DFT results

When the (100) surface of Hf2Ga (I4/mcm) (ending in half a plane of Ga over Hf) is calculated with r²SCAN, the E_surf is 2.30 J m⁻².
When a (102)-oriented surface of LiPrGe₂ (Pnma) (outermost layer Pr, subsurface Pr and Li) is calculated with r²SCAN, the E_surf is 0.88 J m⁻².
When the (001) surface of MgAlSi (Pnma) (ending in Mg over Si) is calculated with r²SCAN, the E_surf is 0.72 J m⁻².
When the (0001) surface of WSeS (P-3m1) (ending in Se over W) is calculated with r²SCAN+rVV10, the E_surf is 0.20 J m⁻².
When the (100) surface of BaCuScSeS2 (Cmcm) (ending in BaCuScSeS2 over BaCuScSeS2) is calculated with r²SCAN, the E_surf is 0.73 J m⁻².
When a (111)-oriented surface of Fe₂MnGe (P4/mmm) (outermost layer Fe₂MnGe, subsurface Fe₂MnGe) is calculated with r²SCAN, the E_surf is 1.75 J m⁻².
When a (010)-oriented surface of VRh₂Zn (Pmmm) (outermost layer half a layer of Rh, subsurface Zn) is calculated with r²SCAN, the E_surf is 2.47 J m⁻².
We ran r²SCAN on a (100)-oriented surface of BaAg (Pnma) (outermost layer Ag, subsurface Ba) and found that its E_surf is 0.59 J m⁻².
We ran r²SCAN on the (103) surface of T-La2CuO4 (I4/mmm) (ending in half a plane of O over O and La) and found that its E_surf is 1.00 J m⁻².
We ran r²SCAN on a (001)-oriented surface of PtP₂O₇ (P2₁/c) (outermost layer half a layer of O, subsurface O, P, PO₂, half a layer of O and O) and found that its E_surf is 1.45 J m⁻².
When a (110)-oriented surface of LaPt₄In (F-43m) (outermost layer half a layer of Pt, subsurface LaPt₂In) is calculated with r²SCAN, the E_surf is 1.19 J m⁻².
We ran r²SCAN on a (110)-oriented surface of C15 UMn₂ (outermost layer half a layer of Mn, subsurface UMn) and found that its E_surf is 1.75 J m⁻².